Compound	Space group	Theory	Mean bond length at the Ti site for 6-fold coordination [Å]
SrPb3TiVO8	Amm2	r²SCAN	1.968
C4Cr6HfN4Ti	P-1	r²SCAN	2.123